formula & symmetry & case & method & electron work function [eV] \\
\hline
PtPdGeSi (100) & Pmn21, no. 31 & 3.6 Å thick layer & GGA-PBEsol & 4.86 \\
alpha-LiBi (110) & - & 4.7 Å thick layer & r²SCAN & 3.35 \\